Calculated properties

According to PET-OMAD-S (machine-learned potential), As2Ga3Sb (space group P3m1) has an E_f of -0.2 eV atom⁻¹.

At the r²SCAN level, AsSbSeTe2 (space group Imm2) shows an E_f of 0.1 eV atom⁻¹.

According to PW91, hexagonal NiSe (space group P63/mmc) (remark: doubtful: it includes the strain energy of another functional's geometry) has an E_f of -0.2 eV atom⁻¹. In experiments on NiSe (phase not stated), the formation enthalpy is -74.893 kJ/mol.

At the GGA-PBEsol level, Sb4GaAlAs6 (space group P3m1) shows an E_f of 0.1 eV atom⁻¹.

At the r²SCAN level, CoCu2Ni (space group P4mm) (remark: doubtful: it includes the strain energy of another functional's geometry) shows an E_f of 0.1 eV atom⁻¹.

At the r2SCAN+D3(BJ) level, Cl3I3InSb (space group P3) (remark: doubtful: it includes the strain energy of another functional's geometry) shows an E_f of -1.0 eV atom⁻¹.

According to GGA-PBE, V6Ni16GeSi6 (space group Fm-3m) has an E_f of -0.4 eV atom⁻¹.

At the SevenNet-0 (machine-learned potential) level, TlIn3As4 (space group P3m1) shows an E_f of -0.1 eV atom⁻¹.

According to PET-MAD-S 1.6 (machine-learned potential), InB3Al2N6 (space group Cm) has an E_f of -0.8 eV atom⁻¹.

At the PET-OMat-S (machine-learned potential) level, AgCl2Li (space group P4/mmm) shows an E_f of -1.2 eV atom⁻¹.

At the GGA-PBE level, Co2CuNi (space group P-6m2) shows an E_f of 0.1 eV atom⁻¹.

According to GGA-PBE, TiTaGe2Si2 (space group C2) has an E_f of -0.4 eV atom⁻¹.